Compound & System & Functional & Remark & s-orbital spin population in the atom's PAW sphere [electrons] & p-orbital spin population in the atom's PAW sphere [electrons] & Local d spin magnetization in the PAW sphere [electrons] \\
\hline
amorphous-phase InGaZnO4 & In atom (neighbours O at 2.07, 2.16, 2.21 and 2.21 Å; nearest metal In at 3.08 Å; 1.99 Å from the defect) with the most spin in its sphere at an O vacancy (charge +1; the missing O was bonded to 3 In and 1 Ga; nearest metals In at 2.0 Å, In at 2.1 Å, In at 2.4 Å, Ga at 2.4 Å and Ga at 2.9 Å) & LAK on r²SCAN geometries & a learned potential made the glass; this form is never the stable one in HSE06 & 0.152 & 0.103 & 0.001 \\